compound & space group & system & method & result & measured \\
\hline
cubic Ce3 In1 & Pm-3m, cubic & - & PBE & volume 28.4 Å³ per atom & - \\
tetragonal Ca3 Se7 Sn4 & I4/mmm, tetragonal & - & r2SCAN+rVV10 & calculated band gap 0.20 eV & - \\
monoclinic O16 Pt7 Te1 & C2/m, monoclinic & - & r²SCAN & net magnetic moment 0.00 μB per atom & - \\
orthorhombic Ba1 Ir1 Pa1 Rh1(001) surface & Pmmn, orthorhombic & - & r²SCAN & work function 1.92 eV & - \\
RuGe & Pm-3m & (110) surface & learned potential, on a structure that it relaxed and DFT didn't & adsorption energy of H by a learned potential, which relaxed the structure -0.20 eV; adsorption energy of CH3 by a learned potential, which relaxed the structure 0.75 eV; adsorption energy of H less that of CH3 by a learned potential, which relaxed the structure -0.95 eV & - \\
tetragonal Ni2 Tb2 Th1 & P4/mbm, tetragonal & - & r²SCAN & density 9.97 g/cm³; energy above competing phases 49 meV/atom; states at Fermi level 0.87 per eV per atom & - \\
monoclinic P2 S6 Zn2 & C2/m, monoclinic & - & an optimally tuned hybrid with spin-orbit coupling & calculated band gap 3.70 eV & optical gap 3.4 eV \\
rhombohedral In1 La2 O6 Sc1 & R3, rhombohedral & - & r²SCAN & volume 13.8 Å³ per atom & - \\
tetragonal La5 Si3 & I4/mcm, tetragonal & - & PBE & density 5.79 g/cm³; energy above competing phases -11 meV/atom; cohesive energy 4.96 eV/atom; states at Fermi level 1.08 per eV per atom & density 5.828 g/cm³ (X-ray) \\
trigonal N2 Os3 Ti1 W2 & P-3m1, trigonal & - & r²SCAN & net magnetic moment 0.00 μB per atom & - \\
K2SiTe3 & C2/m & - & HSE06 & calculated least direct gap 1.65 eV & - \\
trigonal B3 Li2 N3 Te1 & P321, trigonal & - & r2SCAN+rVV10 & density 2.82 g/cm³; energy above competing phases 81 meV/atom; cohesive energy 5.59 eV/atom & - \\
YAuBi & F-43m & (331) surface & r2SCAN+rVV10 & surface energy 0.70 J/m² & - \\
cubic Be1 Ir1 & Pm-3m, cubic & - & PBE & formation energy -0.55 eV per atom & - \\
orthorhombic Cu2 Zn1 & Immm, orthorhombic & - & r²SCAN & calculated band gap 0.00 eV & - \\
orthorhombic Al1 Ge1 La2 & Pmmn, orthorhombic & - & PBE & net magnetic moment 0.07 μB per atom & - \\